DFT results

InGaZnO<sub>4</sub> (amorphous, quench rate = 3 K/ps), O vacancy with one H 2.5 Å away (charge 0; as H on metal; the missing O was bonded to 3 In; the metals nearest to the vacant site are In at 2.1 Å, In at 2.1 Å, In at 2.2 Å, Zn at 2.9 Å and Ga at 3.5 Å) by LAK on r²SCAN geometries (remark: not checked against measurements; a learned potential made the glass; it may ionize in a larger cell; this form is never the stable one in HSE06) => standard deviation σ of the entire In, Ga and H hyperfine pattern in ESR 145.4 mT, root-mean-square width of the entire electron spin resonance spectrum arising from indium, gallium and hydrogen hyperfine interactions (neglecting the nucleus that broadens it most) 96.4 mT, spin PR (fraction of the ~170-atom supercell) 0.092